At the r2SCAN ΔSCF on r2SCAN+rVV10 geometries level, an N atom (in a molecule with no bond to the surface; bonded to 2 N) of intact adsorbed benzotriazole on amorphous SiO2 bearing 4.1 silicon-bound CH3 groups per square nanometer (coverage 0.69 per nm²) (remark: its lab check passed, but had no case like this; one small patch, and a learned potential made the glass) shows a core-level N 1s binding energy (from the vacuum level of the adsorbate-free surface, calibrated to one measured line) of 404.88 eV. According to HSE06 ΔSCF on r2SCAN+rVV10 geometries, a surface N atom (bonded to 3 H and Si; donating an H bond to N, donating an H bond to Se; level with the adsorbate-free surface's top heavy atom) beside reacted H2Se (split into HSe (with no bond to the surface) and H (on N)) on β-Si3N4(0001) with 6.0 NH2 and 6.0 NH per nm² (coverage 0.67 per nm²) (remark: its lab check passed, but had no case like this; other products may be lower) has a core-level N 1s binding energy (from the vacuum level of the adsorbate-free surface, calibrated to one measured line) of 403.77 eV and a core-level N 1s binding-energy shift (relative to the substrate's own line) of 3.34 eV.